DFT results

Compound  Symmetry  System  Functional  Remark  Result
one Mo atom on free-standing pristine monolayer 1H-TaS2  -  at the transition state for passing through  rev-vdW-DF2  -  d_⊥ from the sheet mid-plane 1.06 angstrom; q_Bader(Mo) 0.88 e; Hirshfeld spin moment of Mo 0.00 Bohr magnetons; total magnetic moment 0 Bohr magnetons; d_min(Mo–S) 2.20 angstrom; d_min(Mo–Ta) 2.76 angstrom
gas-phase reaction RuCpI(CO)2 → RuCpI(CO) + CO  -  -  r2SCAN-D4//PBE0-D3(BJ)  this method missed its lab check  BDE_298 190.8 kJ mol⁻¹
reaction NiOI(g) + e⁻ → NiI⁺(g) + O(g) + 2e⁻  -  -  B2GP-PLYP-D3(BJ)//ωB97X-D3(BJ)  not checked against measurements; a ground state's spin is unsure; an electronic state is unsure  thermochemical threshold at 0 K 11.61 eV
layer of (100)-oriented o-Hf0.5Zr0.5O2 with an amorphous Al2O3 underlayer  -  Al atom (bonded to 5 O at 1.80 to 1.91 Å; 3.9 Å into the amorphous Al2O3 from the interface) in a stack  PBEsol ΔSCF on HSE06 geometries  atoms' shifts narrowly missed their lab check; one small model of the interface; the alloy is an ordered stand-in; the frozen core made Al's shifts 12% off in test molecules  Al 2p BE shift (reference: mean peak position inside the amorphous Al2O3 film) -0.27 eV; initial-state (IS) term of the Al 2p core-level shift (CLS) with the mean line inside the amorphous Al2O3 taken as zero -0.27 eV; final-state term of ΔE_B(Al 2p) relative to the mean line inside the a-Al2O3 0.00 eV
wurtzite AlN with B on 8.33% of the cation sites  -  (0001) film at +1% biaxial strain, one quasi-random Al44B4N48 cell, single domain  DFT (PBEsol)  not checked against measurements  33 component of the piezoelectric stress tensor e 1.75 C m⁻²; 31 component of the piezoelectric stress tensor e -0.55 C m⁻²; 15 component of the piezoelectric stress tensor e -0.21 C m⁻²; e31,f -1.12 C m⁻²
AgTaO3 with the ilmenite structure  -  stress-free  DFT (LDA)  not checked against measurements; the ilmenite-type cell's phonons weren't tested  energy above the perovskite phase 147.5 meV per formula unit
bare Cu(111)  -  reaction Hf(OtBu)4 → Hf(OtBu)3* + OtBu* (Hf(OtBu)4 = tetrakis(tert-butoxo)hafnium) at a full inhibitor layer of ethanol (bound by EtOH → C2H5O* + ½ H2; 4.7 per nm²), less one molecule per cell,, 1.48 nm² cell, gas at 10 Pa  transition-state theory on rev-vdW-DF2//r2SCAN+rVV10  not checked against measurements; includes a rearrangement of the surface; the inhibitors move aside, over an unknown barrier; with estimated vibrations  log10 of the rate constant from the adsorbed state in s⁻¹ at 250 °C -2.1
diamond cubic Si  Fd-3m  Te on Si's site next to interstitial H, charge +1, C3v symmetry, atom: the defect's H, with 1 Si as neighbours  DFT (r2SCAN)  -  Einstein wavenumber ν̃_E in the stiffest direction with the remaining atoms held fixed 1919 cm^-1; ν̃_E (intermediate-stiffness axis, all other atoms fixed) 798 cm^-1; Einstein wavenumber along the softest principal axis (all other atoms fixed) 788 cm^-1
addition channel of the gas-phase WO2Cl2 + N2H4 reaction leading to WO(NH2NH)(OH)Cl2  -  -  transition-state theory with Eckart tunneling on PW6B95-D3(BJ)//ωB97X-D3(BJ)  not checked against measurements; may be far slower at low pressure  log10 of the high-pressure-limit rate constant (cm³ molecule⁻¹ s⁻¹) at 100 °C -20.0; log10 of the high-pressure-limit rate constant (cm³ molecule⁻¹ s⁻¹) at 200 °C -19.1; log10 of the high-pressure-limit rate constant (cm³ molecule⁻¹ s⁻¹) at 300 °C -18.4; log10 of the high-pressure-limit rate constant (cm³ molecule⁻¹ s⁻¹) at 400 °C -17.8
bare tungsten(110)  -  reaction HfCl4 → HfCl3* + Cl* at a full inhibitor layer of pyridine (bound by pyridine → C5H4N* + ½ H2; 4.7 per nm²), less one molecule per cell,, 1.48 nm² cell  rev-vdW-DF2//r2SCAN+rVV10  not checked against measurements; a higher saddle may lie on the way; the inhibitors move aside, over an unknown barrier  energy of the transition state with respect to the separated reactants -0.73 eV; activation barrier from the adsorbed state 1.65 eV; shift of the transition-state energy by the inhibitor, inhibited less uninhibited surface, each at its best site 1.89 eV
alpha-gallium sesquioxide  R-3c, No. 167  H-on-O substitution, charge +1  hybrid DFT (HSE06)  -  smallest eigenvalue of the on-site force-constant matrix of H 2.6 eV/Å²; middle eigenvalue of the on-site force-constant matrix of H 3.6 eV/Å²; on-site force constant of H along the stiffest direction 5.0 eV/Å²
Si substituting for Al paired with C substituting for N at the 180° domain wall on (21-30) in wurtzite AlN  -  an IDB* with a kink every 2½ cells, whose step moves those kinks, charge 0, defect at (0.333, 0.667, 0) and (0.333, 0.667, -0.5) of the non-polar parent's cell, one defect per 82 Å² of wall  HSE06 on r2SCAN+rVV10 geometries  not checked against measurements  barrier to the wall stepping through the defect in the more favourable direction 0.508 eV; E_b (wall step through the defect, harder direction) 1.221 eV; highest overall energy barrier for domain-wall motion past the defect in the easier direction 1.195 eV; E_a for domain-wall motion past the defect (overall, hard direction) 2.008 eV; clean-wall barrier for an equal wall area 1.011 eV
YNi4Si (yttrium nickel silicide)  Cmmm, No. 65  with the a axis shorter than b  RPBE  not checked against measurements  ρ₀λ product along a (constant mean free path approximation) 15.4 ×10⁻¹⁶ Ω m²; ρ₀λ product along b (constant mean free path approximation) 9.87 ×10⁻¹⁶ Ω m²; ρλ along the c axis at constant λ 10.7 ×10⁻¹⁶ Ω m²; directionally averaged resistivity–mean free path product, constant-λ approximation 11.6 ×10⁻¹⁶ Ω m²
gas-phase reaction [Pb(OMe)2]2 → 2 Pb(OMe)2  -  -  a collision-limit estimate on r2SCAN-D4//PBE0-D3(BJ)  not checked against measurements  upper limit of log10 k∞ (k∞ in s⁻¹) at 200 °C 1.0; upper limit of log10 k∞ (k∞ in s⁻¹) at 300 °C 4.2; upper limit of log10 k∞ (k∞ in s⁻¹) at 400 °C 6.5
OH-terminated disordered RuO2 layer on Ru(0001) at 3.8 OH/nm², modelling native ruthenium oxide  -  reaction WF6 → WF5* + F* (with further changes of bonds), 1.57 nm² cell, gas at 10 Pa  transition-state theory on optB88-vdW//r2SCAN+rVV10  r2SCAN+rVV10 missed its lab check on sticking probabilities; includes a rearrangement of the surface; its electronic state is in doubt; one patch of a glass that a learned potential made  Arrhenius E_a of the reaction from the adsorbed state at 250 °C 0.51 eV; log10 of the rate constant from the adsorbed state in s⁻¹ at 250 °C 8.5; log10(forward TOF / s⁻¹) at 250 °C, without the back reaction 3.6
amorphous Si28B24N54C8H10 cell representing SiBCN with 8 at.% H  -  reaction Si-N + NH3 → Si-NH2 + H-N of one molecule with one Si-N bond, at one 1.67 Å bond picked as typical, with the attacked Si bonded to 3 N and 1 C, and the leaving N to 3 Si at angles of 124° and 140° to the bond  PBE0-D3(BJ) on r2SCAN+rVV10 geometries  barely checked against measurements; the glass is a bond-switching model; other bonds change too; this glass's gap and easiest reactions may be those of defects; probably about 0.2 eV too low, to judge by coupled cluster on molecules; the attacked bond doesn't fully break  reaction barrier measured from the free molecule and the empty glass 3.77 eV; activation barrier ΔE‡ referenced to the molecule's most stable precursor state at the bond 1.28 eV
gas-phase dissociative electron attachment e⁻ + Ni(iPr-amd) → Ni + iPr-amd⁻  -  iPr-amd: N,N'-diisopropylacetamidinato  r2SCAN-D4//ωB97X-D3(BJ)  not checked against measurements; an electronic state is unsure  thermochemical threshold at 0 K 1.41 eV
an isolated pair of neutral Li and Cl atoms  -  lowest electronic state found, positive if the Cl end is positive  scalar-relativistic r2SCAN  -  electric dipole moment at an internuclear distance of 0.05 Å 1.28 D; electric dipole moment at an internuclear distance of 0.07 Å 2.01 D; electric dipole moment at an internuclear distance of 0.1 Å 2.75 D; electric dipole moment at an internuclear distance of 0.125 Å 2.96 D; electric dipole moment at an internuclear distance of 0.15 Å 3.07 D; electric dipole moment at an internuclear distance of 0.2 Å -1.35 D
equilibrium [RuF3(H2O)3](aq) + F⁻(aq) ⇌ [RuF4(H2O)2]⁻(aq) + H2O  -  -  ωB97M-V/C-PCM//B3LYP-D4 with no outer waters  the same calculation in ωB97M-V/SMD missed its lab check  log10 of the complex formation constant at 25 °C 14.2
isolated neutral Li–Ar atom pair  -  lowest electronic state found, classical scattering by the repulsive part of the potential, Ar striking Li at rest, by laboratory energy  scalar-relativistic r2SCAN  not checked against measurements  nuclear stopping cross section per target atom at a projectile energy of 676 eV 287 eV Å²; nuclear stopping cross section per target atom at a projectile energy of 2027 eV 377 eV Å²; nuclear stopping cross section per target atom at a projectile energy of 6756 eV 466 eV Å²; nuclear stopping cross section per target atom at a projectile energy of 20269 eV 445 eV Å²
IGZO  R3m, No. 160  Mg in an interstitial position, ordered model, charge +2, no free-carrier scattering, 1e20 defects/cm³, averaged over directions  PBEsol (partly with r2SCAN force constants) + T-matrix and Boltzmann transport  the same calculation in r2SCAN missed its lab check on dopants that give free carriers; the defect's scattering is probably a little low; the real, disordered material conducts heat much less well  κ_L at 200 K 29.6 W/m-K; κ_L at 400 K 13.5 W/m-K; κ_L at 600 K 8.81 W/m-K
vacancy-compensated Yb-doped Pca2₁ HfO2, Yb on 12.5% of cation sites and vacancies on 3.12% of O sites  -  stress-free, one quasi-random Hf28Yb4O62 cell  r2SCAN+rVV10  -  Born effective charge Z* of Yb (average) 3.87 e; Born effective charge Z* of Hf (average) 5.13 e; Born effective charge Z* of O (average) -2.57 e
the gas-phase dissociation InMe(tBu)⁻ → InMe⁻ + tBu  -  -  ωB97M-V//ωB97X-D3(BJ)  not checked against measurements  energy of dissociation at 0 K 1.90 eV
amorphous TiO2 with 4.1×10¹⁴ OH/cm²  -  reaction Ru(tmm)(CO)3 → Ru(tmm)(CO)2* + CO (Ru(tmm)(CO)3 = tricarbonyl(trimethylenemethane)ruthenium) at a full inhibitor layer of 3-hexyne (bound by hexyne + H* → C6H11*; 2.7 per nm²), less one molecule per cell,, 1.46 nm² cell, gas at 10 Pa  transition-state theory on rev-vdW-DF2//r2SCAN+rVV10  not checked against measurements; an unconfirmed saddle; one patch of a glass that a learned potential made; the separated products may be too high; with estimated vibrations  log₁₀ of the net reaction rate per surface site (s⁻¹) at 150 °C, side reactions ignored -14.5; log₁₀ of the net reaction rate per surface site (s⁻¹) at 250 °C, side reactions ignored -11.9; log₁₀ of the net reaction rate per surface site (s⁻¹) at 350 °C, side reactions ignored -10.1